First-principles data

CuPt (P-6m2, No. 187) | DFT-r2SCAN | interband contribution to ε_2 at 3 eV 11 | interband contribution to ε_2 at 5 eV 4.9
BiLaOZn (P4/nmm, No. 129) | DFT-r2SCAN | electron density-of-states effective mass 0.33 m_0 | effective DOS N_c (T = 300 K) 4.7e+18 per cm³ | CB1–CB2 separation 1.04 eV | effective mass of holes 0.29 m_0 | DOS effective mass m*_DOS (holes) 1.7 m_0 | effective density of states for holes at room temperature 5.5e+19 per cm³
Ga2Ge2Mg (P-3m1, No. 164) | DFT-r2SCAN | perceptual lightness L* 81 | a* (CIELAB colour) -1 | CIELAB b* -5 | chroma C* 5
CuGe4Te5 (I4/mmm) | r2SCAN+rVV10 | density of states at the Fermi level with spin-orbit coupling 0.32 per eV per atom